DFT results

Task: estimate the DFT-PBE result for scandium ruthenium bismuth oxide (Sc₂RuBiO₆) in R3 (biaxially strained by -1.5% in the (0001) plane).
Answer: calculated band gap 0.0 eV

Q: What does RPBE give for 2H-AlN?
A: The calculated band gap is 4.0 eV.
In the lab, it shows a band gap of 6.2 eV (2H, 300 K).